With HSE06 + Boltzmann transport with a constant relaxation time, we obtain for L12 ScGa3 (Pm-3m) (cell and coordinates from the r²SCAN meta-GGA) (remark: the same calculation in r2SCAN missed its lab check on Hall coefficients for a constant mean free path) an ordinary weak-field Hall coefficient at 295 K (negative if electron-like) of -2.95 ×10⁻¹⁰ m³/C.
With transition-state theory on r2SCAN+rVV10, we obtain for bis(ethylcyclopentadienyl)ruthenium adsorbed on a full inhibitor layer of acetic acid (bound by AcOH + OH* → C2H3O2* + H2O; 3.4 per nm²), less one molecule per cell, on amorphous SiO2 with 4.1 OH per nm² (1.45 nm² cell, gas at 10 Pa) (remark: not checked against measurements; one patch of a glass that a learned potential made; the slab has a lower form; with estimated vibrations) a log10 of the equilibrium fractional coverage by the intact molecule, ignoring reactions (250 °C) of -7.9.